{"formula": "In2O4Zn", "sg": "R3m", "xc": "DFT (PBE)", "calculated minimum direct energy gap [eV]": 0.498}
{"formula": "Ba2F12GePb", "sg": "C2/m", "case": "-4.5% uniaxial strain along [010], other dimensions held", "xc": "PW91", "calculated minimum direct energy gap [eV]": 2.608}
{"formula": "HfS2", "case": "two-dimensional structure", "xc": "HSE06@PBE", "calculated minimum direct energy gap [eV]": 3.187}
{"formula": "HLiNbO6Ta", "sg": "R3", "xc": "DFT (PBE)", "calculated minimum direct energy gap [eV]": 3.727}
{"formula": "Mg3CdZn4Se8", "sg": "Pm", "xc": "HSE06@PBE", "calculated minimum direct energy gap [eV]": 2.312}
{"formula": "Ga2Mg4O7", "sg": "P6_3/mmc", "case": "at 4 GPa", "xc": "PBE0@PBE", "calculated minimum direct energy gap [eV]": 5.246}
{"formula": "SnSi4C5", "sg": "P3m1", "case": "+3.38% shear strain between [1-100] and [11-20]", "xc": "DFT (r2SCAN)", "calculated minimum direct energy gap [eV]": 2.615}
{"formula": "Mg2STe", "sg": "P4/mmm", "xc": "TPSS", "calculated minimum direct energy gap [eV]": 1.481}